Computed values

LaRh2Pt3 (Cmmm) by PBEsol => θD^el 314.8 K